Calculated properties

1. Ge-I, substitutional silicon adjacent to substitutional tin, at the measured lattice, charge 0, atom: Ge with 3 Ge at 2.44 Å and 1 Sn at 2.58 Å, 2.6 Å from the defect: r2SCAN ground-state q$_{Bader}$(Ge) -0.10 e, defect-induced change in the Bader charge on germanium -0.10 e
2. dimerized (100) surface of Si$_{0.5}$Ge$_{0.5}$ with (2×1) periodicity and one hydrogen atom adsorbed on each dimer atom, surface Ge atom (bonded to Si and 3 Ge; 1.2 Å below the surface's top heavy atom; one of 3 alike): r²SCAN on r²SCAN+rVV10 geometries (remark: one random arrangement of the alloy) ground-state partial charge on Ge from Bader analysis -0.13 e, Ge Bader charge (core-hole state, incl. hole charge) -0.58 e